First-principles data

| Crystal | Space group | Functional | Result |
|---|---|---|---|
| Ta2Si(312) surface | I4/mcm | DFT (r2SCAN) | vacuum work function 4.19 eV |
| Ba6Ti4Nb4O19 | Amm2 | DFT (r2SCAN) | ΔEf -3.12 eV/atom |
| CaY2Be2P4ON10 | P4bm | DFT (r2SCAN) | mean atomic volume 10.7 Å3/atom |
| zircon-type LuVO4(100) surface | I4_1/amd | DFT (r2SCAN) | E_vac − E_VBM 7.68 eV |
| HfH2TeO6 | P1 | hybrid DFT (HSE06) | calculated direct gap Eg^dir 4.76 eV |
| AgAl12 | R-3 | DFT (r2SCAN) | elastic shear modulus 40 GPa; modulus of elasticity in tension 104 GPa |
| Li2AgAlAs2 | I-42d | r2SCAN+rVV10 | elastic shear modulus 42 GPa; modulus of elasticity in tension 104 GPa |
| NiAl2TiO6 | R3 | r2SCAN+U | energy relative to the most stable decomposition products 35 meV per atom |
| Y3BiO3 | C2/m | DFT (r2SCAN) | crystallographic density Dx 6.59 g/cm3; energy relative to the most stable decomposition products 36 meV per atom; cohesive energy 6.35 eV/atom |
| Bi2MgO4 | P4_2/mbc | DFT (r2SCAN) | ε_elec from r2SCAN 4.59 |
| Mg3CdIn8S16 | P2/m | r2SCAN+rVV10 | bulk modulus K 77 GPa |
| NaSrAlH2F4 | P3 | r2SCAN+rVV10 | energy of the self-trapped hole level above the valence band maximum 4.15 eV; self-trapping energy EST of a hole 1.19 eV |